Formula; Symmetry; Case; Method; Remark; Result
TaO; I-4m2; -; r²SCAN; doubtful; density of states within about 0.4 eV of the Fermi level 0.610 states/eV per atom
Au₃Mo; R3̄m, #166; -; r²SCAN; -; "density 16.83 g/cm³; mean distance to the nearest neighbour 2.843 Å; lattice constant a 2.865 Å; lattice constant c 28.59 Å; mean distance from the Au site to its 12 nearest neighbours 2.894 Å"
AlCu₂Mo; P4/mmm, #123; -; r²SCAN; -; volume 13.1 Å³/atom
SO₂Cl₂ (sulphuryl chloride); Fdd2, #43; -; r2SCAN0; -; computed smallest direct gap 6.668 eV
Ga₂Cu₂ZrHf; P6̄m2, #187; P-6m2 order with 75% unlike pairs; PBEsol; -; formation energy -0.46 eV/atom
Pb₃Si₃N₈; P6̄, #174; -1.6% biaxial strain in the (0001) plane; r²SCAN; -; computed smallest direct gap 0.479 eV
CuAgK₂Te₂; P6̄m2, #187; -; AM05; -; bulk modulus 32 GPa
VW₂S₃Se₃; Cm, #8; +3% biaxial strain in the (100) plane; rev-vdW-DF2; -; volume 19.8 Å³/atom
GaZnAsS; R3m, #160; -0.8% biaxial strain in the (0001) plane; HSE06; -; strain normal to the (0001) plane 0.402 %
Hg₃SnS₄; P4̄3m, #215; -; HSE06; -; "computed smallest direct gap 1.633 eV; hole mass (harmonic mean over directions) 0.916 m_e; elastic constant C11 62.07 GPa; elastic constant C12 47.63 GPa; elastic constant C44 -1.67 GPa"
PbCo₂Fe; Fm3̄m, #225; -; HISS; -; volume 15.2 Å³/atom
TeSe; P1, #1; -; HSE06+D3; -; longest distance from Se to its first shell of neighbours 2.592 Å